Computed values

When the point defect F_S in K₅AgO₂S [P4/mmm] (in the growth that favours it most) is calculated with r2SCAN+rVV10 with HSE06 band edges (remark: further charges may be stable), the ΔHf (EF = E_VBM + Eg/2) is 0.82 eV. We ran r2SCAN with HSE06 band edges on the point defect V_Mg in BaMgO₂ [Cmcm] (in the growth that favours it most) and found that its ΔHf (EF = E_VBM + Eg/2) is 0.78 eV. When the point defect V_Ge in monoclinic germanium phosphide (site 4i at 0.25 0 0.71, in the growth that favours it most) is calculated with r2SCAN+rVV10 with HSE06 band edges (remark: further charges may be stable), the ΔHf (EF = E_VBM + Eg/2) is 1.05 eV. We ran r2SCAN with HSE06 band edges on Sr on Cs's site in Cs2HfF6 [P-3m1] (in the growth that favours it most) (remark: further charges may be stable) and found that its ΔHf (EF = E_VBM + Eg/2) is -1.17 eV. When the point defect Te_Sb in Sr₂Sb₂O₂Se₃ [C2/m] (in the growth that favours it most) is calculated with r2SCAN with HSE06 band edges (remark: further charges may be stable; By its imaginary polar vibration the perfect crystal would distort at 0 K, and these numbers are for the undistorted form), the ΔHf (EF = E_VBM + Eg/2) is 0.86 eV. We ran r2SCAN with HSE06 band edges on the point defect Co_Mg in MgZn₇O₈ [Cm] (in the growth that favours it most) and found that its ΔHf (EF = E_VBM + Eg/2) is 0.03 eV. When P on B's site in zinc-blende BP [F-43m] (in the growth that favours it most) is calculated with r2SCAN with HSE06 band edges (remark: further charges may be stable), the ΔHf (EF = E_VBM + Eg/2) is 2.44 eV. When Ba on K's site in K2Mg2AsP [P4mm] (site 1b at 0.5 0.5 0.28, in the growth that favours it most) is calculated with r2SCAN+rVV10 with HSE06 band edges, the ΔHf (EF = E_VBM + Eg/2) is -0.02 eV. We ran r2SCAN+rVV10 with HSE06 band edges on the point defect F_S in W₂SeS₃ [Pm] (site 1b at -0.0 0.5 0.75, in the growth that favours it most) and found that its ΔHf (EF = E_VBM + Eg/2) is 1.79 eV. When the point defect V_K in K₄GeSe₄ [P-43n] (site 8e at 0.15 0.15 0.15, in the growth that favours it most) is calculated with r2SCAN+rVV10 with HSE06 band edges (remark: further charges may be stable), the ΔHf (EF = E_VBM + Eg/2) is 0.49 eV. We ran r2SCAN with HSE06 band edges on the point defect V_Ti in PbTi₃O₇ [P2₁/m] (site 2e at 0.25 0.25 0.66, in the growth that favours it most) (remark: further charges may be stable) and found that its ΔHf (EF = E_VBM + Eg/2) is 1.20 eV. We ran r2SCAN with HSE06 band edges on the point defect V_N in LaMg₂NbN₄ [Pmn2₁] (site 4b at 0.22 0.66 0.61, in the growth that favours it most) (remark: further charges may be stable) and found that its ΔHf (EF = E_VBM + Eg/2) is 0.91 eV. We ran r2SCAN+rVV10 with HSE06 band edges on the point defect Br_Se in Ge₄Se₉ [Pca2₁] (site 4a at 0.15 0.34 0.48, in the growth that favours it most) and found that its ΔHf (EF = E_VBM + Eg/2) is 1.58 eV. We ran r2SCAN+rVV10 with HSE06 band edges on N on Te's site in CdBeTe2 [I-42d] (in the growth that favours it most) and found that its ΔHf (EF = E_VBM + Eg/2) is 2.49 eV. When the point defect N_O in wolframite-type gallium tantalate [P2/c] (site 4g at 0.27 0.39 0.42, in the growth that favours it most) is calculated with r2SCAN with HSE06 band edges, the ΔHf (EF = E_VBM + Eg/2) is 2.19 eV. When the point defect N_O in SrIn₂O₄ (strontium indate) [Pnma] (site 4c at 0.29 0.25 0.83, in the growth that favours it most) is calculated with r2SCAN with HSE06 band edges (remark: further charges may be stable), the ΔHf (EF = E_VBM + Eg/2) is 2.68 eV.